With r²SCAN, we obtain for an O atom (bonded to 2 In and 1 Ga; to 3 In and 1 Ga without the defect; 3.08 Å from the defect) at an O vacancy (charge +2; the missing O was bonded to 2 In and 1 Ga; nearest metals Ga at 2.1 Å, In at 2.4 Å, In at 2.8 Å, Ga at 3.5 Å and In at 3.8 Å) in a-InGaZnO4 model prepared by cooling at 270 K/ps (remark: not checked against measurements; a learned potential made the glass; includes a lasting rearrangement of the glass; without the cell's charged background, about 0.2 eV higher per unit of positive charge; with the core hole its sign may differ) an initial-state O 1s binding-energy shift (relative to its element's mean in the defect-free film) of 0.39 eV and an initial-state O 1s binding-energy shift (relative to the same atom without the defect) of 0.35 eV.